DFT results

Within DFT (PBEsol), Pt4GeSi3 (Cm) is found to have a lattice constant a of 11.26 Å, a lattice constant b of 7.254 Å, a lattice constant c of 5.983 Å, a ρ of 12.74 g/cm^3, a ⟨dNN⟩ of 2.433 Å and a β (conventional cell) of 90.05 deg.
IrRu₄W (Amm2, orthorhombic) (under uniaxial strain of -2.4% in the [100] direction) was studied in DFT (PBEsol), where its lattice constant a equals 4.206 Å, its lattice constant b equals 2.744 Å, its lattice constant c equals 14.22 Å, its ρ equals 15.79 g/cm^3, its ⟨dNN⟩ equals 2.624 Å and its minimum distance from W to its nearest neighbors equals 2.615 Å.
N₄Nb₂TaZr (Pmm2, orthorhombic) ((001) in-plane biaxial strain of -1%) was studied in DFT (r2SCAN), where its lattice constant a equals 2.982 Å, its lattice constant b equals 5.515 Å, its lattice constant c equals 5.260 Å, its ρ equals 9.867 g/cm^3, its ⟨dNN⟩ equals 2.197 Å and its minimum distance from Ta to its nearest neighbors equals 2.211 Å.
Within DFT (LDA), NiSi₄Ti₃ (Pm, monoclinic) (under uniaxial strain of +1% in the [010] direction) is found to have a lattice constant a of 4.908 Å, a lattice constant b of 3.856 Å, a lattice constant c of 5.857 Å, a ρ of 4.841 g/cm^3, a ⟨dNN⟩ of 2.413 Å and a minimum distance from Ni to its nearest neighbors of 2.261 Å.
Within rev-vdW-DF2, AlAu₆GaH₁₂ (R-3m, rhombohedral) (at 2 GPa) is found to have a lattice constant a of 6.516 Å, a lattice constant c of 20.50 Å, a ρ of 8.530 g/cm^3, a ⟨dNN⟩ of 1.854 Å, a minimum distance from Ga to its nearest neighbors of 2.358 Å and a first-shell Ga bond distance (max.) of 2.522 Å.
In3Ga2AlP6 (Cm) (+2% uniaxial strain along [100]) was studied in DFT (r2SCAN), where its lattice constant a equals 13.63 Å, its lattice constant b equals 4.007 Å, its lattice constant c equals 11.33 Å, its ρ equals 4.153 g/cm^3, its ⟨dNN⟩ equals 2.422 Å and its minimum distance from Ga to its nearest neighbors equals 2.376 Å.
Within DFT (PBEsol), AlIMgSe₂ (P2/m, monoclinic) is found to have a lattice constant a of 4.610 Å, a lattice constant b of 3.693 Å, a lattice constant c of 8.068 Å, a ρ of 4.134 g/cm^3, a ⟨dNN⟩ of 2.593 Å and a β (conventional cell) of 100.6 deg.
AgAl₅S₈ (F-43m, cubic) (at 6 GPa) was studied in DFT (PBE), where its lattice constant a equals 9.979 Å, its ρ equals 3.337 g/cm^3, its ⟨dNN⟩ equals 2.320 Å, its minimum distance from Al to its nearest neighbors equals 2.305 Å, its first-shell Al bond distance (max.) equals 2.480 Å and its volumetric strain equals -6.056 %. In experiments on Ag0.5Al2.5S4 (alloy, spinel, Fd-3m) at ambient pressure, the density is 3.26 g/cm³ (X-ray density).
A two-dimensional structure of As was studied in DFT (PBEsol), where its lattice constant a equals 3.697 Å, its lattice constant b equals 4.444 Å, its ⟨dNN⟩ equals 2.457 Å and its distance between the outermost atomic planes equals 2.398 Å.
Within PBE+U, LiO₆Sr₃V (R-3c, rhombohedral) is found to have a lattice constant a of 9.671 Å and a lattice constant c of 11.06 Å.
Within PBE+D3(BJ), PtS2 (P-3m1) (-1.6% biaxial strain in the (0001) plane) is found to have a lattice constant a of 3.527 Å, a lattice constant c of 4.797 Å, a ρ of 8.331 g/cm^3, a ⟨dNN⟩ of 2.383 Å, a minimum distance from Pt to its nearest neighbors of 2.383 Å and a first-shell Pt bond distance (max.) of 2.383 Å. In experiments on unstrained PtS2 (CdI2 type, P-3m1), a = 3.537 Å. In experiments on unstrained PtS2 (hexagonal, P-3m1), the density is 7.85 g/cm³ (298 K).
Within DFT (PBE), O₉Pb₃Ti₂Zr (P4mm, tetragonal) is found to have a lattice constant a of 3.916 Å, a lattice constant c of 14.13 Å, a ρ of 7.299 g/cm^3, a ⟨dNN⟩ of 2.034 Å, a minimum distance from O to its nearest neighbors of 1.740 Å and a first-shell O bond distance (max.) of 2.074 Å.